First-principles data

Compound, Space group, Case, Theory, Remark, Result, observed
Mo3S4Se2, -, "substitutional Te on the S site (site 4 of 4) in a sheet, 1 in 12", DFT-LDA, doubtful, IP 5.94 eV, -
Co3NiSi8, No. 65, "substitutional Au on the Co site (site 1 of 2), 1 in 6", GGA-PBEsol, -, density of electronic states g(E) within roughly 0.4 eV on either side of the Fermi level 0.206 states/eV per atom, -
Au5CuSn6, No. 164, "neutral missing Au atom (site 3 of 3), 36-atom cell, from the pure elements", MACE-MPA-0 (machine-learned potential), -, formation energy E_f 0.52 eV, -
TaNbAsP, No. 7, -, r2SCAN meta-GGA, doubtful: it includes the strain energy of another functional's geometry, formation enthalpy -0.87 eV atom⁻¹, -
W2RuIrO8, No. 35, "neutral Ir on the W site (site 2 of 2), 24-atom cell", r2SCAN+rVV10, "doubtful: the average over energy may be far from the value at the Fermi level itself, and can even change the other way", density of electronic states g(E) within roughly 0.4 eV on either side of the Fermi level 0.267 states/eV per atom, -
InAlMgO4, No. 160, -, DFT-LDA, -, average electron effective mass 0.30 mₑ, -
niobium diarsenide, No. 12, "(100) surface, 16.2 Å film", GGA-PBEsol, -, density of electronic states g(E) within roughly 0.2 eV on either side of the Fermi level 0.380 states/eV per atom, -
Th2SbN2, I4/mmm, "neutral Th interstitial, under -2% of biaxial strain in the (001) plane, 25-atom cell, from the pure elements", r2SCAN meta-GGA, -, formation energy E_f 5.28 eV, -
cubic silver oxide, No. 224, "(111) surface, 5.4 Å film", PET-OMat-S+D3(BJ) (machine-learned potential), -, specific surface energy 0.74 J m-2, -
β-gallium(II) sulfide, -, "freestanding sheet, 2 layers", DFT-LDA, -, IP 5.92 eV, GaS (P63/mmc): ionisation energy = 6.5 eV
Li6SbBi, No. 166, "substitutional Mg on the Li site (next to 1 Bi, 10 Li and 3 Sb), under -0.5% of biaxial strain in the (0001) plane ({111} on the underlying cubic axes), 1 in 24", SevenNet-0 (machine-learned potential), -, substitution energy 0.60 eV, -
Ti4HfRuC2N4, No. 5, -, GGA-PBEsol, doubtful: it relaxed to a cell whose proportions differ from the given one's by over 8%, theoretical electronic band gap 0.00 eV, -
WC-type molybdenum phosphide, -, "(11-20) surface, 8.0 Å film", GGA-PBE, -, work function Φ 4.50 eV, -
In4PAs3, No. 6, -, r2SCAN meta-GGA, -, average electron effective mass 0.03 mₑ, -
Na2TaNbO6, No. 148, "(11-20) surface, 11.0 Å film", GGA-PBE, -, E_vac − E_CBM 3.75 eV, -
rock-salt scandium bismuthide, No. 225, "(001) surface, 12.0 Å film", GGA-PBEsol, -, theoretical electronic band gap 0.00 eV, -
TiSn2S6, C2/m, -, PET-OMAD-S+D3(BJ) (machine-learned potential), -, lowest ω_opt(Γ) (< 0 if imaginary) 27.87 cm^-1, -
Pd, -, "(111) film, about 11 Å thick, with Au for the outermost Pd", GGA-PBEsol, -, work function Φ 5.35 eV, -
R8 silicon, -, "(10-10) surface, 8.9 Å film, hydrogen-capped", PW91, -, IP 4.76 eV, -
SnGeO4, No. 47, -, r2SCAN meta-GGA, -, bulk modulus 223 GPa, -
Al5P4Sb, No. 44, -, PBE0@PBE, -, theoretical electronic band gap 1.91 eV, -
Ge2Si, No. 119, "neutral missing Si atom, 30-atom cell, Si-rich", GGA-PBE, -, formation energy E_f 2.58 eV, -
Mg3HgF8, No. 10, -, r2SCAN meta-GGA, -, theoretical electronic band gap 3.35 eV, -
ScInAlN3, No. 11, -, GGA-PBE, -, V/N 11.0 Å³/atom, -
SnGe3F8, No. 5, -, GGA-PBEsol, -, V/N 16.1 Å³/atom, -
Hf2Ti2NbN5, No. 44, -, DFT-LDA, -, density of electronic states g(E) within roughly 0.4 eV on either side of the Fermi level 0.424 states/eV per atom, -
In2Al2Se3Te3, No. 6, "freestanding sheet, 1 layer", PBE+D4, doubtful: it includes the strain energy of another functional's geometry, formation enthalpy -0.45 eV atom⁻¹, -
fcc nickel, -, "(111) surface, 10.0 Å film", GGA-PBE, -, work function Φ 5.11 eV, "work function = 5.35 eV (fcc, single crystal, (111) face, photoemission)"
Bi2SbAsSe3Te3, Pm, -, PBE+D3, doubtful: the gap is so narrow that the bands may be crossed or inverted, theoretical electronic band gap 0.07 eV, -
Hf2Zr2SiN3, C2/m, -, GGA-PBEsol, "doubtful: the cells may differ in a second way, such as a distortion that only some of them made, so their differences needn't come from the stated change", density of electronic states g(E) within roughly 0.4 eV on either side of the Fermi level 0.413 states/eV per atom, -
BiSbSeTe2, No. 160, "freestanding sheet, 1 layer", r2SCAN+rVV10, doubtful: it includes the strain energy of another functional's geometry, formation enthalpy -0.16 eV atom⁻¹, -
rucklidgeite (PbBi2Te4), No. 166, "neutral interstitial Cu, 28-atom cell, from the pure elements", rev-vdW-DF2, -, formation energy E_f 0.93 eV, -